DFT results

Calculations on Rb<sub>2</sub>O [R-3m] with HSE06+D3 yield a theoretical direct band gap of 1.97 eV, a theoretical E<sub>g</sub>^SOC of 1.50 eV, a ρ of 3.48 g cm⁻³ and an E<sub>hull</sub> (compound itself excluded from the hull) of 101 meV atom⁻¹. As measured, Rb2O (cubic, Fm-3m) has a density of 4 g/cm³ (298 K).
With HSE06, we obtain for RbCsTe<sub>2</sub>O<sub>2</sub>F<sub>10</sub> [P1] a theoretical energy gap of 5.0 eV.
With r²SCAN, we obtain for a (10-1)-oriented AlNdSrGeO<sub>6</sub> surface [C2/c] an E<sub>surf</sub> of 1.5 J/m2.
With r²SCAN+rVV10, we obtain for GaLa<sub>12</sub>Si<sub>5</sub> [Immm] a formation energy per atom of -0.6 eV per atom.
Calculations on IrMgLa<sub>2</sub>O<sub>6</sub> [P2<sub>1</sub>/c] with PBEsol+U yield an optical dielectric constant of 6.57, a frequency of the softest optical mode at the Brillouin-zone center of 79 cm^-1 and a highest Γ-point phonon frequency including LO–TO splitting of 692 cm^-1.
Calculations on Os<sub>3</sub>GdNaSi<sub>3</sub> [P4/nmm] with r²SCAN (remark: the magnetic order is undecided) yield a largest site-resolved magnetic moment of 7.05 μ_B, a μ_0M_s of 0.58 T, an unsigned degree of spin polarisation at E<sub>F</sub> of 7 % and an energy by which FM order is favored over the best competing order of 0.0 meV per magnetic atom.
With r²SCAN, we obtain for Pt3Ga2Si4 [Imm2] a volume per atom of 16 Å³/atom.
Calculations on TlCa<sub>4</sub>N [Cmcm] with r²SCAN+rVV10 yield a magnetic moment of 0.0 Bohr magnetons per atom.
With r²SCAN, we obtain for CaNa<sub>2</sub>GeO<sub>4</sub> [Pmn2<sub>1</sub>] a bulk modulus K of 65 GPa.
Calculations on V4P3S [P63/mmc] with r²SCAN yield a largest site-resolved magnetic moment of 1.39 μ_B, a μ_0M_s of 0.02 T and an unsigned degree of spin polarisation at E<sub>F</sub> of 10 %.
With RPBE, we obtain for a (013)-oriented NiCoSi surface [Pnma] a DFT (RPBE) adsorption energy for C* of 2.27 eV, a DFT (RPBE) adsorption energy for O* of -0.16 eV and a RPBE adsorption energy difference E<sub>ads</sub>(C) − E<sub>ads</sub>(O) of 2.43 eV.
Calculations on a (210)-oriented Ta<sub>2</sub>Ti surface [P4<sub>2</sub>/mnm] with r²SCAN yield an E<sub>surf</sub> of 2.5 J/m2.
With r²SCAN, we obtain for the (112) surface of Ho2Ni2Cu [Immm] (no spin) an E<sub>surf</sub> of 1.4 J/m2.
Calculations on a (01-15)-oriented CaHf<sub>2</sub>C<sub>2</sub>N<sub>6</sub> surface [R-3m] with r²SCAN yield an ionization potential (semilocal DFT) of 5.30 eV and an EA (semi-local DFT) of 2.28 eV.
Calculations on B on Si's site in Ac3Si6N11 [P-421m] with the study of a defect (r²SCAN, against HSE06's band edges) yield a defect formation enthalpy at mid-gap E<sub>F</sub> under the growth conditions most favourable to the defect of 1.54 eV.
Calculations on Na<sub>2</sub>As<sub>7</sub>Te<sub>12</sub> [C2/m] with r²SCAN yield a bulk modulus K of 29 GPa.